Relaxed structures from a DFT study of the gas-phase protolysis WOCl4 + HBr → WOBrCl3 + HCl

They can include metastable forms and fragments. Learned potentials proposed many of the starting structures.

A free molecule (1 Br, 3 Cl, 1 O and 1 W atoms, singlet), relaxed in ωB97X-D3(BJ):
6
pbc="F F F"
W -0.08 0.063 0.01
Br 2.081 0.985 -0.615
Cl -0.256 -0.644 -2.151
Cl 0.747 -0.081 2.131
Cl -1.41 -1.708 0.557
O -1.082 1.385 0.069
